[RPBE] CoCu2 (I4/mmm, no. 139), (0 0 1) facet, thickness t = 11.2 Å: magnetic moment per atom = 0.55 μB per atom
[GGA-PBE] Co3Ir (Pmm2, no. 25): magnetic moment per atom = 1.28 μB per atom
[LDA] TiAu2 (I4/mmm), (110) surface, 4.8 Å film: magnetic moment per atom = 0.00 μB per atom
[r2SCAN+rVV10] L10 NiFe, (1 0 1) facet, thickness t = 12.3 Å: magnetic moment per atom = 1.80 μB per atom
[GGA-PBE] nickel (Fm-3m, no. 225), (1 1 0) facet, thickness t = 7.3 Å: magnetic moment per atom = 0.68 μB per atom
[r2SCAN+rVV10] CrOCl (Pmmn), sheet, 2 layers: magnetic moment per atom = 1.00 μB per atom
[GGA-PBEsol] B2 NiMn (Pm-3m, no. 221), (1 1 0) facet, thickness t = 10.1 Å: magnetic moment per atom = 2.16 μB per atom
[GGA-PBE] TiVGe4 (F222, no. 22), (1 1 0) facet, thickness t = 8.6 Å: magnetic moment per atom = 0.17 μB per atom
[LDA] Fe2AlB2 MAB phase, (1 0 0) facet, thickness t = 7.2 Å: magnetic moment per atom = 0.30 μB per atom
[rev-vdW-DF2] CrPCl (P3m1, no. 156): magnetic moment per atom = 0.67 μB per atom
[PBE+rVV10L] Mo8MnCoPt2Ni4 (I4/mmm, no. 139): magnetic moment per atom = 0.09 μB per atom
[GGA-PBE] MnAu2Al (Fm-3m), (110) surface, 4.5 Å film: magnetic moment per atom = 1.15 μB per atom
[GGA-PBE] titanium monosilicide, (100)-oriented slab, ≈13 Å thick, Si → Cu substitution at the outermost Si sites: magnetic moment per atom = 0.10 μB per atom
[r²SCAN] CoFe (Cmmm, no. 65), (1 0 0) facet, thickness t = 4.2 Å: magnetic moment per atom = 2.43 μB per atom
[r2SCAN+rVV10] chromium silicon tritelluride (R-3, no. 148), isolated sheet, layer number N = 1: magnetic moment per atom = 0.60 μB per atom
[GGA-PBE] cobalt metal (Fm-3m, no. 225), (0 0 1) facet, thickness t = 3.5 Å: magnetic moment per atom = 1.78 μB per atom